{"compound": "N on O's site with added H near the interface of amorphous SiO2 on β-Ga2O3(-201)", "system": "β-Ga2O3, 3.1 Å from interface 1", "method": "HSE06 hybrid DFT", "remark": "one site in one model; the passivant doesn't stay bonded at the defect; this method missed its lab check", "ε(+2/0) − E_VBM(β-Ga2O3) [eV]": 1.13}